compound & symmetry & case & measured & method & result \\
\hline
Al5As3InSb3 & P3m1 & - & - & DFT (r2SCAN) & lattice constant a 4.232 Å; cell parameter along the c axis 20.86 Å \\
CoCu2Se4Sn & I-42m & - & a = 5.668 Å (tetragonal) & DFT (r2SCAN) & lattice constant a 5.661 Å; cell parameter along the c axis 11.28 Å \\
Cs2PdSb2 & C2/c & Pt_Pd, 1/6 substitution & - & DFT (r2SCAN) & lattice constant a 7.678 Å; length of lattice vector b 15.18 Å; cell parameter along the c axis 6.869 Å; doped-site bond distance d_avg, averaged over the 4 nearest neighbours 2.670 Å; volume change per atom -0.066 % \\
Hf2SSe5Ti & Cm & - & - & r2SCAN+D3(BJ) & lattice constant a 13.77 Å; length of lattice vector b 3.666 Å; cell parameter along the c axis 8.816 Å \\